Computed values

Within HSE06 ΔSCF on r2SCAN+rVV10 geometries, a surface Zn atom (bonded to 4 O, and to 2 O of the adsorbate; 1.2 Å below the adsorbate-free surface's top heavy atom) beside reacted acetylacetone (enol) (split into C5H7O2 (on Zn) and H (on O)) on hydroxylated wurtzite ZnO(10-10), with 3.0 terminal OH, 3.0 bridging OH and 3.0 H2O per nm² (coverage 0.75 per nm²) (remark: other products may be lower) is found to have a Zn 2p3/2 core-level shift with respect to the substrate line of 0.10 eV.